1. TiNb2 (space group P63/mmc): PET-OMat-S (machine-learned potential) (remark: doubtful: the cell and its end members may not have kept one structure) energy of mixing from Ti and Nb in the P6/mmm structure 8.617 meV/atom